DFT results

Crystal; Symmetry; Case; Functional; Result
tetragonal TaMoN; P4/nmm, no. 129; lanthanum-for-tantalum substitution (LaTa), site fraction 1/8; r²SCAN; density of electronic states g(E) within roughly 0.4 eV on either side of the Fermi level 0.261 states/eV per atom
hexagonal Mo2Ir3Rh3; P-6m2, no. 187; neutral molybdenum vacancy (VMo) (site 2 of 2), 24-site supercell; rev-vdW-DF2; density of electronic states g(E) within roughly 0.4 eV on either side of the Fermi level 0.705 states/eV per atom
ZrTi6Sb6; P6/mmm; -; HSE06; density of electronic states g(E) within roughly 0.4 eV on either side of the Fermi level 0.359 states/eV per atom
trigonal Ga7AlN6P2; P3m1, no. 156; sulfur-for-phosphorus substitution (SP) (next to 1 Al and 3 Ga), site fraction 1/8; r²SCAN+SOC; density of electronic states g(E) within roughly 0.4 eV on either side of the Fermi level 0.061 states/eV per atom
PtPd5Ag4; P4/mmm; neutral Pt-on-Ag antisite (site 2 of 2), 40-atom cell; PBEsol; density of electronic states g(E) within roughly 0.4 eV on either side of the Fermi level 0.912 states/eV per atom
rhombohedral Ca2PtNi3; R-3m, no. 166; -; LDA; density of electronic states g(E) within roughly 0.4 eV on either side of the Fermi level 0.760 states/eV per atom
orthorhombic Ru2Si; Pnma, no. 62; lead-for-ruthenium substitution (PbRu) (site 1 of 2), x_Pb = 12.5%; HSE06; density of electronic states g(E) within roughly 0.4 eV on either side of the Fermi level 0.348 states/eV per atom
HfTi3Al2C2; P3m1; -; r²SCAN+SOC; density of electronic states g(E) within roughly 0.4 eV on either side of the Fermi level 0.352 states/eV per atom
monoclinic SnSi2Ge3; P2_1, no. 4; -; HISS; density of electronic states g(E) within roughly 0.4 eV on either side of the Fermi level 0.022 states/eV per atom
triclinic BaIr8P4; P-1, no. 2; tellurium-for-phosphorus substitution (TeP), site fraction 1/8; HSE06; density of electronic states g(E) within roughly 0.4 eV on either side of the Fermi level 0.289 states/eV per atom
tetragonal Ba3LaAg4; P4/mmm, no. 123; neutral lanthanum interstitial (La_i), 32-site supercell; r²SCAN; density of electronic states g(E) within roughly 0.4 eV on either side of the Fermi level 0.807 states/eV per atom
tetragonal FeCoHfSi2; I-4m2, no. 119; manganese-for-cobalt substitution (MnCo), site fraction 1/5; PBEsol; "density of electronic states g(E) within roughly 0.4 eV on either side of the Fermi level 0.607 states/eV per atom; spin polarization near the Fermi level -7.48 %; M_tot per cell 2.407 μB; maximum local spin moment 1.659 μB"
orthorhombic La3YBi2Sb2; Cmmm, no. 65; -; r²SCAN; "density of electronic states g(E) within roughly 0.4 eV on either side of the Fermi level 0.122 states/eV per atom; excess enthalpy over a mechanical mixture of Cmmm La3YSb4 and Cmmm La3YBi4 4.881 meV per atom"
A15 Nb3Sn; -; platinum-for-tin substitution (PtSn), site fraction 1/8; r²SCAN+D3(BJ); density of electronic states g(E) within roughly 0.4 eV on either side of the Fermi level 1.014 states/eV per atom
Ni4Si; I4/m; Zn substituting for Ni, 25% Zn; v2-sregTM; density of electronic states g(E) within roughly 0.4 eV on either side of the Fermi level 0.501 states/eV per atom
orthorhombic ordered CaGa0.5Al0.5; Cmcm, no. 63; -; BEEF-vdW; density of electronic states g(E) within roughly 0.4 eV on either side of the Fermi level 0.625 states/eV per atom
hexagonal Ta2NbWS8; P-6m2, no. 187; -; r²SCAN+rVV10; density of electronic states g(E) within roughly 0.4 eV on either side of the Fermi level 0.486 states/eV per atom
orthorhombic Mg4Sn3; Immm, no. 71; neutral tin vacancy (VSn) (next to 9 Mg and 3 Sn), 35-site supercell; PBEsol; density of electronic states g(E) within roughly 0.4 eV on either side of the Fermi level 0.418 states/eV per atom
Na6CdGe2; C2/m; -; r²SCAN; density of electronic states g(E) within roughly 0.4 eV on either side of the Fermi level 0.125 states/eV per atom
cubic CoAlSi; F-43m, no. 216; neutral cobalt-on-aluminum antisite defect (CoAl), 24-site supercell; vdW-DF3-opt1; density of electronic states g(E) within roughly 0.4 eV on either side of the Fermi level 0.598 states/eV per atom
orthorhombic AgCu9; Cmmm, no. 65; neutral interstitial carbon atom (C_i), 50-site supercell; LDA; density of electronic states g(E) within roughly 0.4 eV on either side of the Fermi level 0.289 states/eV per atom
tetragonal V4W5; I4/mmm, no. 139; neutral tungsten-on-vanadium antisite defect (W_V), 27-site supercell; r²SCAN; density of electronic states g(E) within roughly 0.4 eV on either side of the Fermi level 0.717 states/eV per atom
orthorhombic Zr2NiPdBi2; Pmm2, no. 25; -; r²SCAN+D3(BJ); "density of electronic states g(E) within roughly 0.4 eV on either side of the Fermi level 0.648 states/eV per atom; excess enthalpy over a mechanical mixture of Pmma ZrNiBi and Pmma ZrPdBi 16.93 meV per atom"
Nb6FePd; Pm-3; -; PBEsol; density of electronic states g(E) within roughly 0.4 eV on either side of the Fermi level 0.945 states/eV per atom